First-principles data

formula & case & method & remark & result \\
\hline
C$_2$H$_5$(ads) → CH$_3$CH(ads) + H(ads) on CoSi$_2$(110) with mixed Co/Si termination & - & rev-vdW-DF2 & not checked against measurements & energy of reaction with all species adsorbed separately -0.07 eV \\
β-Ga$_2$O$_3$ (C2/m) with 8.33% Ta occupancy of the Ga sublattice (N_Ta = 3.2×10²¹ cm⁻³) & neutral dopant in a periodic supercell, site coordinated by 6 O, undoped r2SCAN lattice parameters, without SOC & TASK on r2SCAN geometries & not checked against measurements; dopant states pin the Fermi level, so the carrier count is an estimate & net magnetic moment per dopant 1.61 Bohr magnetons; magnetisation projected onto the Ta atom 1.18 Bohr magnetons; local magnetic moment on the neighbors of Ta -0.09 Bohr magnetons \\
the reaction MoHCp(CO)3(g) + 5/2 HCHO(g) → Mo(s) + 5/2 C2H2(g) + 11/2 CO(g) + 3 H2(g) & - & ωB97M-V with measured sublimation enthalpies & this method missed its lab check & reaction enthalpy at 298 K 5.83 eV \\
Mn on W's site beside a vacancy of Se in free-standing monolayer 2H-WSe2 & - & HSE06 & - & charge state with the lowest formation energy at midgap E$_F$ 0.00 e; q$_{max}$ (stable charge states) 1 e; most negative thermodynamically stable charge -1 e \\
GaAs (F-43m) with Si on 6.25% of the As sites (1.4×10²¹ cm⁻³) & periodic array of neutral dopants, at the undoped r2SCAN lattice, no spin-orbit coupling & r²SCAN & not checked against measurements & VBM position above E$_F$ 0.324 eV; depth of the Fermi level below the CBM 1.270 eV \\
AlCl3 adsorbed on amorphous HfO2 with 6.7 F per nm² & coverage 0.84 per nm², intact & ωB97M-V//r2SCAN+rVV10 & not checked against measurements; one small patch, and a learned potential made the glass; counts from the monomer, though the vapour can be largely dimers; the surface is metastable, as it has a lower form & binding energy to the surface (negative if bound) -2.29 eV \\
gaseous AsH2(NHtBu) & - & PBE0-D3(BJ) & - & r$_{min}$(As–H), centre to ligand 1.520 Å; longest center-to-ligand As-H distance 1.534 Å; As-N bond length (central atom to ligand) 1.843 Å; intrinsic atomic orbital partial charge on the central arsenic 0.37 e; central-atom As charge from Bader charge analysis 1.05 e \\
CHOH(ads) → HCO(ads) + H(ads) on CoSi(100) with mixed Co/Si termination & - & harmonic transition-state theory on rev-vdW-DF2 & this method missed its lab check on barriers & log10 of the forward rate coefficient in s⁻¹ at 200 °C 10.4; log10 of the forward rate coefficient in s⁻¹ at 300 °C 10.9; log10 of the forward rate coefficient in s⁻¹ at 400 °C 11.3; lg(k$_{rev}$/s⁻¹) at 300 °C, site-normalised, unit coverages 6.4 \\